At the rev-vdW-DF2 level, Mo(NH₂)Cl₄*-to-Mo(HCl)(NH)Cl₃* conversion on Mo/N-terminated beta-Mo₂N(001) shows a N-H distance in the transition state (breaking bond) of 1.62 Å, a Cl-H distance in the transition state (forming bond) of 1.41 Å, a magnitude of the transition state's imaginary frequency (rigid slab) of 360 cm-1, a net Bader charge on the adsorbate in the transition state of -1.31 e and a zero-point correction to the forward barrier of -0.21 eV.

According to rev-vdW-DF2, the decomposition of CH₂NH₂* into CH₂NH* and H* over the Mo/Si-terminated (110) facet of MoSi₂ in its tetragonal phase has a N-H distance in the transition state (breaking bond) of 1.32 Å, a magnitude of the transition state's imaginary frequency (rigid slab) of 1200 cm-1, a net Bader charge on the adsorbate in the transition state of -1.06 e and a zero-point correction to the forward barrier of -0.21 eV.

At the rev-vdW-DF2 level, NH₃* + O* → NH₂* + OH* on Cu(111) shows a N-H distance in the transition state (breaking bond) of 2.49 Å, a H-O distance in the transition state (forming bond) of 0.98 Å, a magnitude of the transition state's imaginary frequency (rigid slab) of 133 cm-1, a net Bader charge on the adsorbate in the transition state of -0.96 e and a zero-point correction to the forward barrier of -0.10 eV.

At the rev-vdW-DF2 level, the decomposition of adsorbed CNH to adsorbed CN and adsorbed H on silicon-terminated TiSi(210) (indexed with b < c < a) shows a N-H distance in the transition state (breaking bond) of 1.44 Å, a magnitude of the transition state's imaginary frequency (rigid slab) of 1188 cm-1, a net Bader charge on the adsorbate in the transition state of -1.16 e and a zero-point correction to the forward barrier of -0.21 eV.

According to rev-vdW-DF2, CH₃NHC(ads) → CH₃NC(ads) + H(ads) on the W(110) surface has a N-H distance in the transition state (breaking bond) of 1.41 Å, a magnitude of the transition state's imaginary frequency (rigid slab) of 1408 cm-1, a net Bader charge on the adsorbate in the transition state of -1.01 e and a zero-point correction to the forward barrier of -0.22 eV.

At the rev-vdW-DF2 level, the reaction Ta(N(CH3)2)3(NH3)* → Ta(HN(CH3)2)(N(CH3)2)2(NH2)* on N-terminated ε-TaN(10-11) shows a N-H distance in the transition state (breaking bond) of 1.31 Å, a N-H distance in the transition state (forming bond) of 1.32 Å, a magnitude of the transition state's imaginary frequency (rigid slab) of 1316 cm-1, a net Bader charge on the adsorbate in the transition state of 0.00 e and a zero-point correction to the forward barrier of -0.19 eV.

According to rev-vdW-DF2, CH₃NH₂* → CH₃NH* + H* on the Si-terminated C54-TiSi₂(111) surface has a N-H distance in the transition state (breaking bond) of 1.42 Å, a magnitude of the transition state's imaginary frequency (rigid slab) of 1182 cm-1, a net Bader charge on the adsorbate in the transition state of -0.54 e and a zero-point correction to the forward barrier of -0.19 eV.

According to rev-vdW-DF2, the surface reaction NH₃* + O* → NH₂* + OH* on the Al-terminated (001) surface of θ-CuAl₂ has a N-H distance in the transition state (breaking bond) of 2.59 Å, a H-O distance in the transition state (forming bond) of 0.98 Å, a magnitude of the transition state's imaginary frequency (rigid slab) of 171 cm-1, a net Bader charge on the adsorbate in the transition state of -1.76 e and a zero-point correction to the forward barrier of -0.06 eV.